Calculated properties

formula	space group	functional	crystal density [g/cm3]	energy above the convex hull of competing phases [meV/atom]	cohesive energy per atom [eV/atom]
Pb₃Lu₂Te₂O₁₂	P1	DFT (PBE)	8.37	44	4.84